Q: What does DFT (r2SCAN) give for CdHgSeTe (Pmm2)?
A: The largest Cd–ligand distance in the first coordination shell is 2.821 Å.

Q: What does r²SCAN+D3(BJ) give for CdSn₃O₄ (Pmm2)?
A: The largest Cd–ligand distance in the first coordination shell is 2.339 Å.